First-principles data

At the DFT (r2SCAN) level, an In atom (bonded to 6 O; 3.23 Å from the defect) at an O vacancy holding one H (charge -1; as H on metal; the missing O was bonded to 2 Ga and 1 Zn; nearest metals In at 2.0 Å, In at 2.1 Å, In at 2.4 Å, Ga at 2.8 Å and Ga at 3.5 Å) in a-InGaZnO4 (remark: not checked against measurements; a learned potential made the glass; it may ionize in a larger cell; metals trap two of the electrons, and in HSE06 such forms are almost never as stable as charge +1; without the cell's charged background, about 0.2 eV higher per unit of positive charge; with the core hole its sign may differ) shows an In 1s binding energy shift in the initial-state approximation, relative to the In mean in the pristine film of -0.41 eV and an In 1s binding energy shift without final-state effects, relative to the same atom in the absence of the defect of -0.20 eV.